According to r²SCAN, Ba2N3Ta [#15] has an rms displacement of Ba along the a axis at 298 K of 0.107 Å, a root mean square displacement (RMSD) of Ba along the crystallographic b axis at 298 K of 0.094 Å, a u_rms,∥c(Ba, 298 K) of 0.096 Å, an rms displacement of Ta along the a axis at 298 K of 0.069 Å, a root mean square displacement (RMSD) of Ta along the crystallographic b axis at 298 K of 0.076 Å and a u_rms,∥c(Ta, 298 K) of 0.070 Å. According to r²SCAN, CuHfKSSe2 [#63] has an rms displacement of Hf along the a axis at 298 K of 0.081 Å, a root mean square displacement (RMSD) of Hf along the crystallographic b axis at 298 K of 0.103 Å, a u_rms,∥c(Hf, 298 K) of 0.102 Å, an rms displacement of Se along the a axis at 298 K of 0.088 Å, a root mean square displacement (RMSD) of Se along the crystallographic b axis at 298 K of 0.093 Å and a u_rms,∥c(Se, 298 K) of 0.094 Å. At the r2SCAN+rVV10 level, Sr2ZnAs2 [Cmc21] shows an rms displacement of As along the a axis at 298 K of 0.084 Å, a root mean square displacement (RMSD) of As along the crystallographic b axis at 298 K of 0.096 Å and a u_rms,∥c(As, 298 K) of 0.103 Å. According to r2SCAN+rVV10, Ba2P2Zn [#72] has an rms displacement of Ba along the a axis at 298 K of 0.113 Å, a root mean square displacement (RMSD) of Ba along the crystallographic b axis at 298 K of 0.106 Å, a u_rms,∥c(Ba, 298 K) of 0.110 Å, an rms displacement of Zn along the a axis at 298 K of 0.105 Å, a root mean square displacement (RMSD) of Zn along the crystallographic b axis at 298 K of 0.112 Å and a u_rms,∥c(Zn, 298 K) of 0.102 Å. At the r2SCAN+U level, MnO8P2SrZn [#2] shows an rms displacement of O along the a axis at 298 K of 0.095 Å, a root mean square displacement (RMSD) of O along the crystallographic b axis at 298 K of 0.101 Å and a u_rms,∥c(O, 298 K) of 0.100 Å. At the r2SCAN+rVV10 level, BaCuLaTe3 [#62] shows an rms displacement of Cu along the a axis at 298 K of 0.138 Å, a root mean square displacement (RMSD) of Cu along the crystallographic b axis at 298 K of 0.158 Å, a u_rms,∥c(Cu, 298 K) of 0.141 Å, an rms displacement of Te along the a axis at 298 K of 0.111 Å, a root mean square displacement (RMSD) of Te along the crystallographic b axis at 298 K of 0.101 Å and a u_rms,∥c(Te, 298 K) of 0.109 Å. At the r²SCAN level, ScCoSi [Pnma] shows an rms displacement of Si along the a axis at 298 K of 0.066 Å, a root mean square displacement (RMSD) of Si along the crystallographic b axis at 298 K of 0.061 Å and a u_rms,∥c(Si, 298 K) of 0.075 Å. According to r²SCAN, AlCaHSi [#156] has a u_rms,∥c(H, 298 K) of 0.139 Å and a √⟨u_⊥c²⟩ of H at 298 K of 0.164 Å. At the r2SCAN+U level, Na2CrH2F8 [C2/m] shows an rms displacement of H along the a axis at 298 K of 0.141 Å, a root mean square displacement (RMSD) of H along the crystallographic b axis at 298 K of 0.185 Å, a u_rms,∥c(H, 298 K) of 0.158 Å, an rms displacement of F along the a axis at 298 K of 0.121 Å, a root mean square displacement (RMSD) of F along the crystallographic b axis at 298 K of 0.138 Å and a u_rms,∥c(F, 298 K) of 0.131 Å. At the r²SCAN level, B6GaO18Sr6Y [#148] shows a u_rms,∥c(Sr, 298 K) of 0.082 Å, a √⟨u_⊥c²⟩ of Sr at 298 K of 0.084 Å, a u_rms,∥c(Y, 298 K) of 0.067 Å, a √⟨u_⊥c²⟩ of Y at 298 K of 0.075 Å, a u_rms,∥c(Ga, 298 K) of 0.066 Å and a √⟨u_⊥c²⟩ of Ga at 298 K of 0.070 Å. At the r2SCAN+rVV10 level, As2GdK3S8 [#15] shows an rms displacement of K along the a axis at 298 K of 0.176 Å, a root mean square displacement (RMSD) of K along the crystallographic b axis at 298 K of 0.304 Å, a u_rms,∥c(K, 298 K) of 0.151 Å, an rms displacement of Gd along the a axis at 298 K of 0.119 Å, a root mean square displacement (RMSD) of Gd along the crystallographic b axis at 298 K of 0.124 Å and a u_rms,∥c(Gd, 298 K) of 0.120 Å. According to r2SCAN+rVV10, MgTe [#176] has a u_rms,∥c(Mg, 298 K) of 0.154 Å, a √⟨u_⊥c²⟩ of Mg at 298 K of 0.168 Å, a u_rms,∥c(Te, 298 K) of 0.145 Å and a √⟨u_⊥c²⟩ of Te at 298 K of 0.171 Å.